Simulation summary

| formula | symmetry | case | theory | remark | result |
|---|---|---|---|---|---|
| a-Al₂O₃ (7.2 OH/nm²) | - | MoO2Cl2 adsorbed on a full inhibitor layer of benzenethiol (bound by PhSH + OH* → C6H5S* + H2O; 2.7 per nm²), 1.11 nm² cell | transition-state theory on r2SCAN+rVV10 | not checked against measurements; one patch of a glass that a learned potential made; the slab has a lower form; with estimated vibrations | molecular desorption activation energy from the local Arrhenius slope at 400 °C 1.06 eV; log10 A (s⁻¹), molecular desorption, 400 °C 17.3; log10 k_des (k_des in s⁻¹) for desorption of the intact molecule at 250 °C 7.1; log10 k_des (k_des in s⁻¹) for desorption of the intact molecule at 400 °C 9.4; log10 k_des (k_des in s⁻¹) for desorption of the intact molecule at 550 °C 10.8 |
| wz-AlN containing Mg and Zr at overall cation-site fractions of 12.5% and 12.5%, with both dopants limited to every other (0001) cation layer | - | stress-free, Al36Mg6Zr6N48 cell, single domain | r2SCAN | not checked against measurements | stress-form piezoelectric constant (e33) 1.72 C m⁻²; stress-form piezoelectric constant (e31) -0.59 C m⁻²; stress-form piezoelectric constant (e15) -0.36 C m⁻²; piezoelectric modulus e31,f of a laterally clamped film -1.27 C m⁻² |
| β-Si3N4(0001) with 6.0 OH and 6.0 NH per nm² | - | reaction O-H* + MoO2(acac)2 → O-MoO2(acac)* + Hacac (MoO2(acac)2 = bis(acetylacetonato)dioxomolybdenum), 1.50 nm² cell | r2SCAN+rVV10 | this method missed its lab check on barriers; the slab has a lower form | activation energy from the adsorbed state 0.70 eV; transition-state energy referenced to the reactants at infinite separation -0.69 eV |
| gas-phase dissociative electron attachment e⁻ + Ir(C5Me5)(CO) → Ir(CO)⁻ + C5Me5 | - | - | r2SCAN-D4//ωB97X-D3(BJ) | not checked against measurements; a ground state's spin is unsure | thermochemical threshold at 0 K 2.05 eV |
| interstitial oxygen in amorphous indium gallium zinc oxide (In:Ga:Zn = 3:2:1) | - | at a site where it rests at charge 0 as a peroxide ion, with O bonded to Ga at 1.91 Å, In at 2.16 Å, and O bonded to Zn at 1.98 Å, Ga at 2.01 Å | HSE06 (relaxed in HSE06) | a learned potential made the glass; not checked against measurements, and a related check on crystals missed; one site in one model | E_c − ε(0/-) 0.40 eV; E_c − ε(-/2-) 1.42 eV; ε(0/2-) − E_v 1.61 eV; ε(0/-) − E_v 2.13 eV; ε(-/2-) − E_v 1.10 eV |
| OH-terminated α-cristobalite SiO₂(101) bearing 4.9 single Si–OH groups per square nanometer | - | O atom (in Cl2OV; bonded to V; accepting an H bond from O) of the adsorbed product of the step O-H* + VOCl3 → O-VOCl2* + HCl, coverage 0.61 per nm² | HSE06 ΔSCF on r2SCAN+rVV10 geometries | its lab check passed, but had no case like this; the product may have lower forms | BE(O 1s) relative to E_vac of the surface prior to adsorption (single-line experimental calibration) 537.85 eV; O 1s CLS relative to the substrate component -0.11 eV |
| B1-phase GaN with Mg occupying 16.7% and Nb occupying 8.33% of cation sites | - | stress-free, one quasi-random Ga36Mg8Nb4N48 cell | r2SCAN+rVV10 | - | V/N_cation 19.31 Å³ |
| the reaction Si2H6* → 2 SiH3* on Mo(110) precovered with 7.1 F per nm² | - | 1.12 nm² cell | rev-vdW-DF2 | not checked against measurements; the layer rearranges into a higher form than its reference, and a lower one may exist; an adsorbate has partly split; an adsorbed state may be short-lived; it may split as it lands | reaction energy for separately adsorbed reactants and products -0.83 eV |
| polar orthorhombic (Pca21) HfO2 with Y on 6.25% of the cation sites and compensating vacancies on 1.56% of the O sites | - | (111) film at -2% biaxial strain, one quasi-random Hf30Y2O63 cell | r2SCAN | not checked against measurements | one third of the trace of the static dielectric tensor at fixed strain 20.6; out-of-plane static dielectric constant at fixed strain 21.8; direction-averaged optical permittivity 4.65; clamped static relative permittivity along a (long axis) 18.2; ε_b at fixed strain (static) 21.8; static relative permittivity ε_r along the polar c-axis at constant strain 21.9 |
| the gas-phase reaction Hf(OEt)4 + H2O → Hf(OH)(OEt)3 + EtOH | - | - | CCSD(T)//PBE0-D3(BJ) | not checked against measurements; the saddle lies below the separated products; the reactants first form a complex; the barrier from the reactants' complex may be much higher | enthalpy of activation at 298 K (one step, relative to separated reactants) -9.9 kJ/mol |
| *SiF₄ → *SiF₃ + *F on TaSi₂(10-12) (Si-terminated) | - | - | r2SCAN+rVV10//rev-vdW-DF2 | not checked against measurements | reaction energy for separately adsorbed reactants and products -0.18 eV |
| exchange reaction NbBr₅(g) + Al(CH₃)₃(g) → Nb(CH₃)Br₄(g) + Al(CH₃)₂Br(g) | - | - | transition-state theory with Eckart tunneling on r2SCAN-D4//ωB97X-D3(BJ) | not checked against measurements; one step's saddle wasn't found in DFT; overstated, as the saddle lies below the reactants | log10(k_∞/cm³ molecule⁻¹ s⁻¹) at 100 °C -10.4; log10(k_∞/cm³ molecule⁻¹ s⁻¹) at 200 °C -11.4; log10(k_∞/cm³ molecule⁻¹ s⁻¹) at 300 °C -12.1; log10(k_∞/cm³ molecule⁻¹ s⁻¹) at 400 °C -12.6 |
| LaIrIn₅ | P4/mmm | r2SCAN structure | r2SCAN + spin-orbit coupling + Boltzmann transport with a constant mean free path | the same calculation in r2SCAN missed its lab check | apparent carrier density 1/(e·abs(⟨R_H⟩)) at 295 K 8.32 ×10²² cm⁻³; Hall mobility per nm of mean free path at 295 K 0.396 cm2/V·s |
| W3NiB3 | Cmcm | r2SCAN structure, axes a < b < c | LAK + Boltzmann transport with a constant mean free path | the same calculation in r2SCAN missed its lab check | apparent carrier density 1/(e·abs(⟨R_H⟩)) at 295 K 2.46 ×10²² cm⁻³; Hall mobility per nm of mean free path at 295 K 1.73 cm2/V·s |
| gaseous IrFCl3⁻ | - | triplet, anion of: trichlorofluoroiridium | ωB97M-V//ωB97X-D3(BJ) | the singlet is spin-contaminated, so the true gap is probably about twice this | singlet–triplet splitting ΔE_ST (singlet minus triplet, no ZPE) 0.31 eV |
| bare Ru(0001) | - | C atom (in CH3; bonded to 3 H, and to 3 Ru of the surface) of the adsorbed product of the step NMe2* → NMe* + CH3* (earlier: NMe2 is adsorbed alone), coverage 0.99 per nm² | RPBE ΔSCF on r2SCAN+rVV10 geometries | not checked against measurements; the product may have lower forms | core-level C 1s binding-energy shift (relative to C bonded to 3 H and N in gaseous HNMe2, after adding the adsorbate-free surface's work function) -2.25 eV |
| reaction Ti(NH2)(Cp)* + H* → Ti(NH2)* + CpH* on N/Ti-terminated TiN(100) | - | - | harmonic transition-state theory on RPBE//rev-vdW-DF2 | a lower minimum lies just before the saddle; only an estimate, as no saddle converged | log10 of the forward rate coefficient in s⁻¹ per surface site at 200 °C, for unit coverages of the reactants -13.7; log10 of the forward rate coefficient in s⁻¹ per surface site at 300 °C, for unit coverages of the reactants -8.9; log10 of the forward rate coefficient in s⁻¹ per surface site at 400 °C, for unit coverages of the reactants -5.6 |
| hydroxylated m-HfO₂(-111) (2.3 terminal OH/nm², 2.3 bridging OH/nm², 2.3 H₂O/nm²) | - | etch step *Hf + *OH + HF(g) → *Hf-F + H2O(g) (HF turning OH into H2O), 1.31 nm² cell | rev-vdW-DF2//r2SCAN+rVV10 | not checked against measurements; a better way to the gas may need less | effective activation energy E_a,eff (largest uphill climb from any state to a later one, desorption included) 1.01 eV |
| reaction of adsorbed W(OH)F₄ with adsorbed H to form adsorbed WF₄ and adsorbed H₂O on the Si-terminated (112) surface of WSi₂ in the tetragonal structure | - | - | harmonic transition-state theory on optB88-vdW//rev-vdW-DF2 | the same calculation in rev-vdW-DF2 missed its lab check on barriers; only an estimate, as no saddle converged | log10 of the forward rate coefficient in s⁻¹ per surface site at 200 °C, for unit coverages of the reactants -9.2; log10 of the forward rate coefficient in s⁻¹ per surface site at 300 °C, for unit coverages of the reactants -4.9; log10 of the forward rate coefficient in s⁻¹ per surface site at 400 °C, for unit coverages of the reactants -1.9; log10 of the reverse rate constant in s⁻¹ at 300 °C, per site at unit coverages 6.0 |
| bare Cu(111) slab | - | Cl atom (in Cl3Hf; bonded to Hf; one of 3 alike) of the adsorbed product of the step HfCl4 → HfCl3* + Cl*, coverage 1.14 per nm² | r2SCAN ΔSCF on r2SCAN+rVV10 geometries | not checked against measurements; the product may have lower forms | Cl 2p3/2 CLS vs. Hf-bonded Cl in gas-phase HfCl₄ (WF of the adsorbate-free surface added) -2.39 eV; Cl 2p3/2 binding-energy shift excluding final-state relaxation, relative to Cl bound to Hf in gaseous HfCl₄ and aligned to the vacuum level by adding the adsorbate-free work function -0.14 eV; screening term in ΔE_B(Cl 2p3/2) relative to Hf-bound Cl in HfCl₄(g), with the adsorbate-free work function φ added to the Fermi-referenced E_B -2.25 eV |
| isolated Mo atom adsorbed on Rh(111) covered by two pseudomorphic Ru overlayers | - | - | PBEsol | the added element's arrangement is assumed | nearest Ru neighbor distance at the minimum-energy binding site 2.34 angstrom; adsorption height at the most stable site, measured from the clean surface's topmost atom 1.71 angstrom; Bader charge q in the most favorable site 0.46 e; Hirshfeld spin moment (absolute value) of the adsorbed atom at its global-minimum adsorption site 0.00 μ_B; ΔE_hcp-fcc -0.569 eV |
| a-WO₃ surface (4.1 OH nm⁻²) representing the native oxide of tungsten | - | reaction Ru(cymene)(chd) → Ru(cymene)* + chd (Ru(cymene)(chd) = (1,3-cyclohexadiene)(p-cymene)ruthenium), 1.46 nm² cell, gas at 10 Pa | transition-state theory on rev-vdW-DF2//r2SCAN+rVV10 | this method missed its lab check on sticking probabilities; a lower path may exist; an electron probably moves on adsorption; an upper limit; from a constrained structure, not a true saddle; one patch of a glass that a learned potential made; the adsorbed molecule is an ion; with estimated vibrations | Arrhenius E_a of the reaction from the adsorbed state at 250 °C 1.83 eV; common logarithm of the forward reaction rate coefficient (per second, from the adsorbed state) at 250 °C -4.1 |
| 4H-SiC | P63mc | Cl on C's site next to interstitial H, 4H polytype, charge 0, Cs symmetry | PBEsol at r2SCAN's lattice | - | bond length r(H–Si) in the defect centre 1.510 angstrom |
| amorphous In-Ga-Zn-O (In:Ga:Zn = 3:1:2) | - | In atom (bonded to 6 O; 3.03 Å from the defect) at interstitial H (charge +1; as a hydroxyl; nearest metals Zn at 2.2 Å, Ga at 2.5 Å, Ga at 2.8 Å, Zn at 2.8 Å and In at 3.0 Å) | HSE06 on r2SCAN geometries | such values missed their lab check, which had only other elements; a learned potential made the glass | quadrupole coupling constant C_Q of ¹¹⁵In -301 MHz |
| SiH₂I₂ adsorbate on hydroxylated hexagonal wurtzite ZnO(10-10) with surface densities of 3.0 nm⁻² terminal OH, 3.0 nm⁻² bridging OH and 3.0 nm⁻² H₂O | - | coverage 0.75 per nm², reacted: split into SiOH3I (with OH from the surface, unbound) and I (on Zn), 1 I-Si bond opened | RPBE-D3//r2SCAN+rVV10 | not checked against measurements; other products may be lower | reactive adsorption energy from the gas (negative if exothermic) -1.74 eV |
| gas-phase electron-impact dissociative ionization e + SiHCl₂ → SiCl₂⁺ + H + 2e | - | - | B2GP-PLYP-D3(BJ)//ωB97X-D3(BJ) | not checked against measurements | thermochemical threshold at 0 K 11.49 eV |
| low-density amorphous InGaZnO₄ (5.24 g/cm³) | - | O vacancy holding one H (charge 0; as H on metal; the missing O was bonded to 1 In, 1 Ga and 1 Zn; nearest metals Ga at 1.9 Å, Zn at 2.3 Å, In at 2.3 Å, Zn at 2.7 Å and In at 3.2 Å) | HSE06 on r2SCAN geometries | not checked against measurements; a learned potential made the glass; it may ionize in a larger cell; this form is never the stable one in HSE06 | standard deviation σ of the entire In, Ga and H hyperfine pattern in ESR 741.8 mT; square root of the second central moment of the full EPR spectrum due to In, Ga and H hyperfine interactions without the nucleus contributing most 10.8 mT; normalized participation ratio of the spin density (~170-atom cell) 0.021 |
| gas-phase dissociation MoCl3(OtBu)⁺ → MoCl2(OtBu) + Cl⁺ | - | - | ωB97M-V//ωB97X-D3(BJ) | not checked against measurements | fragmentation energy at 0 K 8.45 eV |
| a-HfSiO₄ | - | one H2O molecule, at one cell's lowest site, centred 2.5 Å from the nearest atom of the undisturbed glass, closest contact H to O 1.63 Å, at rest | r2SCAN+rVV10 | a learned potential made the glass; for the intact gas, which may also react with the glass | highest harmonic vibrational wavenumber of the guest in the rigid glass 3800 cm⁻¹; rigid-host harmonic frequency ω of guest mode 2 (in descending order of frequency) 3240 cm⁻¹; ω_harm of the guest (3rd highest mode, fixed host) 1570 cm⁻¹; 4th highest harmonic frequency of the guest (host atoms fixed) 780 cm⁻¹; 5th highest harmonic frequency of the guest (host atoms fixed) 630 cm⁻¹; 6th highest harmonic frequency of the guest (host atoms fixed) 410 cm⁻¹ |
| Al | Fm-3m | F migration by the interstitial mechanism, under 1 bar of F2, as if the solution stayed dilute and no compound formed | PBEsol + harmonic transition-state theory on rescaled r2SCAN geometries and vibrations | not checked against measurements; beyond the dilute limit, so only a formal value | log10 P (permeability in atoms/m/s, T = 100 °C) 39.8; log10 P (permeability in atoms/m/s, T = 400 °C) 30.3; log10 P (permeability in atoms/m/s, T = 800 °C) 26.0 |
| CdSe | F-43m | intrinsic stacking fault (ISF) on (111), repeated every 50 Å | HSE06 on r2SCAN geometries | a shift away from the gap comes only from the repetition | calculated band-gap shrinkage -0.005 eV; VBM shift relative to the perfect crystal 0.002 eV; E_CBM − E_CBM(perfect crystal) 0.008 eV |
| HCOOH adsorbed on bare AlN(10-10) | - | coverage 1.08 per nm², reacted: split into CHO2 (on Al) and H (on N), 1 O-H bond opened | HSE06-D3//r2SCAN+rVV10 | not checked against measurements; other products may be lower | reactive adsorption energy from the gas (negative if exothermic) -4.29 eV |